First-principles data

With TASK, we obtain for an O vacancy near the interface of amorphous ZrO2 on amorphous Al2O3 (1.9 Å into the amorphous Al2O3 from interface 1) (remark: one site in one model; a metastable level in HSE06; includes a wider rearrangement of the stack; the same calculation in HSE06 missed its lab check) a Fermi level above the amorphous ZrO2 VBM at which charge states +1 and 0 have equal formation energy of 3.31 eV.